HfO2 (P42/nmc), Sr on Hf's site, with the pure elements as reservoirs | rev-vdW-DF2 with HSE06 band edges (remark: not checked against measurements) | formation energy with the Fermi level at midgap 3.10 eV | q minimizing the formation energy E_f(q) at EF = Eg/2 above the VBM -2 e
antimonselite (antimony selenide), silver-for-antimony substitution, Wyckoff 4c, CN = 6 (Se), d_avg = 2.95 Å, μi = μi(elemental phase) | rev-vdW-DF2 with HSE06 band edges (remark: a lower state may be missing; not checked against measurements) | formation energy with the Fermi level at midgap 0.84 eV | q minimizing the formation energy E_f(q) at EF = Eg/2 above the VBM -2 e
ordered In₀.₂₅Al₀.₇₅As (P-43m), lithium-for-aluminum substitution, ordered structure, atoms exchanged with the bulk elements | DFT-HSE06 (remark: not checked against measurements) | formation energy with the Fermi level at midgap 1.15 eV | q minimizing the formation energy E_f(q) at EF = Eg/2 above the VBM -2 e | formation energy at the VBM for charge state 0 2.35 eV | formation energy at the VBM for charge state -2 3.30 eV
In3AlAs4 (P-43m), Rh on Al's site, an ordered alloy, with the pure elements as reservoirs | rev-vdW-DF2 with HSE06 band edges (remark: not checked against measurements) | formation energy with the Fermi level at midgap 2.14 eV | q minimizing the formation energy E_f(q) at EF = Eg/2 above the VBM 1 e
trigonal yttrium oxyfluoride, interstitial platinum, μi = μi(pure element) for every species | rev-vdW-DF2 with HSE06 band edges (remark: a lower state may be missing; not checked against measurements) | formation energy with the Fermi level at midgap 5.75 eV | q minimizing the formation energy E_f(q) at EF = Eg/2 above the VBM 0.00 e
cubic scandium oxide (Ia-3), cerium-for-scandium substitution, 8a site, 6-fold coordinated by O, average neighbour distance 2.12 Å, with elemental reservoirs | rev-vdW-DF2 with HSE06 band edges (remark: not checked against measurements) | formation energy with the Fermi level at midgap 0.97 eV | q minimizing the formation energy E_f(q) at EF = Eg/2 above the VBM 1 e
ordered Ga₀.₂₅Al₀.₇₅P (P-43m), ruthenium-for-gallium substitution, ordered structure, atoms exchanged with the bulk elements | DFT-HSE06 (remark: a hybrid suits this metal reservoir poorly; not checked against measurements) | formation energy with the Fermi level at midgap 2.08 eV | q minimizing the formation energy E_f(q) at EF = Eg/2 above the VBM 0.00 e | formation energy at the VBM for charge state +1 1.07 eV | formation energy at the VBM for charge state 0 2.08 eV | formation energy at the VBM for charge state -1 3.79 eV | formation energy at the VBM for charge state -2 5.96 eV
ordered Ga₀.₅Al₀.₅Sb (P-4m2), platinum-for-gallium substitution, ordered structure, atoms exchanged with the bulk elements | rev-vdW-DF2 with HSE06 band edges (remark: a lower state may be missing; not checked against measurements) | formation energy with the Fermi level at midgap 1.30 eV | q minimizing the formation energy E_f(q) at EF = Eg/2 above the VBM 0.00 e
ordered Mg₀.₁₂₅Zn₀.₈₇₅Se (F-43m), interstitial sodium, ordered structure, atoms exchanged with the bulk elements | rev-vdW-DF2 with HSE06 band edges (remark: a lower state may be missing; not checked against measurements) | formation energy with the Fermi level at midgap -0.21 eV | q minimizing the formation energy E_f(q) at EF = Eg/2 above the VBM 1 e
ceria (CeO₂) (Fm-3m), interstitial nickel, μi = μi(pure element) for every species | r²SCAN with HSE06 band edges (remark: a lower state may be missing; not checked against measurements) | formation energy with the Fermi level at midgap 1.18 eV | q minimizing the formation energy E_f(q) at EF = Eg/2 above the VBM 2 e
rhombohedral lithium niobate (R3c), interstitial iron, μi = μi(pure element) for every species | r²SCAN with HSE06 band edges (remark: a lower state may be missing; the guest may have taken a host atom's site; not checked against measurements) | formation energy with the Fermi level at midgap -1.73 eV | q minimizing the formation energy E_f(q) at EF = Eg/2 above the VBM 3 e
tetragonal BaTiO3 (P4mm), Li on Ti's site, with the pure elements as reservoirs | DFT-HSE06 (remark: the perfect host is probably unstable at 0 K; a hybrid suits this metal reservoir poorly; not checked against measurements) | formation energy with the Fermi level at midgap 6.20 eV | q minimizing the formation energy E_f(q) at EF = Eg/2 above the VBM -3 e | formation energy at the VBM for charge state -3 11.22 eV